We ran HISS on an N vacancy with added H near the interface of Si3N4 on Si(001) (0.3 Å into the amorphous Si3N4 from interface 1) (remark: one site in one model; shallow levels aren't counted; the passivant doesn't stay bonded at the defect; the defect moves or rebonds away from this site; includes a wider rearrangement of the stack; its depth differs with its charge) and found that its thermodynamically stable charge state with the Fermi level at the Si valence band maximum is 2 e and its stable charge state at the Si CBM is 0.00 e.
We ran HSE on a vacant O site near the interface of the Hf$_{0.5}$Zr$_{0.5}$O$_{2}$/SiO$_{2}$ stack on the (001) face of Si (0.1 Å into the amorphous SiO2 from interface 2, the first interface of SiO2 with Hf0.5Zr0.5O2, at a site bonded to 1 Hf + 1 Si + 1 Zr) (remark: one site in one model; shallow levels aren't counted) and found that its thermodynamically stable charge state with the Fermi level at the Si valence band maximum is 2 e and its stable charge state at the Si CBM is 0.00 e.
We ran TASK on H-decorated B_Si near the interface of SiO$_{2}$ on Si(001), interface model 3 (distance from interface 1 into the Si: 3.5 Å) (remark: one site in one model; shallow levels aren't counted) and found that its thermodynamically stable charge state with the Fermi level at the Si valence band maximum is 0.00 e and its stable charge state at the Si CBM is -1 e.
When interstitial Fe near the interface of Si4O5N2 on Si(001) (0.2 Å into the Si from interface 2, bonded to 1 N + 4 Si at charge +2, bonded to 1 N + 5 Si at charge -1) is calculated with r²SCAN (remark: one site in one model; shallow levels aren't counted), the thermodynamically stable charge state with the Fermi level at the Si valence band maximum is 1 e and the stable charge state at the Si CBM is 0.00 e.
We ran HISS on a vacant O site near the interface of the ZrO$_{2}$/SiO$_{2}$ stack on the (001) face of Si (interface 3, second contact of SiO$_{2}$ with ZrO$_{2}$, 0.4 Å into a-SiO$_{2}$, Si/Zr coordination 1/2) (remark: one site in one model; shallow levels aren't counted) and found that its thermodynamically stable charge state with the Fermi level at the Si valence band maximum is 2 e and its stable charge state at the Si CBM is 0.00 e.
When a Si vacancy near the interface of Si2N2O on Si(001) (0.9 Å into the Si from interface 1, at a site bonded to 2 N + 2 Si) is calculated with HISS (remark: one site in one model; shallow levels aren't counted; a nearby site is lower; a lower state of another sort isn't counted; includes a wider rearrangement of the stack; the carrier is trapped on other atoms nearby; its rebonding leaves an atom further out short of a bond), the thermodynamically stable charge state with the Fermi level at the Si valence band maximum is 2 e and the stable charge state at the Si CBM is -1 e.
We ran r²SCAN on the Si3≡Si• center with its central Si replaced by B near the interface between HfO$_{2}$ and Si(001) (d = 0.7 Å into Si, interface 2: lower Si(001)/HfO$_{2}$) (remark: one site in one model; shallow levels aren't counted) and found that its thermodynamically stable charge state with the Fermi level at the Si valence band maximum is 0.00 e and its stable charge state at the Si CBM is -1 e.
When interstitial H near the interfaces of the HfO$_{2}$/SiO$_{2}$ stack on Si(110) (1.2 Å into the Si from interface 1, the upper (110) face of Si against SiO2, bonded to 1 O at charge +1, bonded to 1 Si at charge -1) is calculated with TASK (remark: one site in one model; shallow levels aren't counted; its depth differs with its charge), the thermodynamically stable charge state with the Fermi level at the Si valence band maximum is 1 e and the stable charge state at the Si CBM is -1 e.